{"formula": "monoclinic HfO2", "sg": "P21/c", "case": "substitutional tungsten impurity at the hafnium site paired with an oxygen self-interstitial, charge -1, spin 1/2, about C1 symmetry, nucleus: Hf with 7 O at 2.03 to 2.32 Å, 3.4 Å from the atom with the most spin, mean of 2 alike", "xc": "r2SCAN on HSE06 geometries", "remark": "hardly checked against measurements for such a metal; the isotropic part lacks core polarization", "¹⁷⁷Hf Fermi contact hyperfine interaction [MHz]": 10.5, "¹⁷⁷Hf dipolar HFC A_dip (A∥ = A_iso + 2A_dip) [MHz]": 0.47}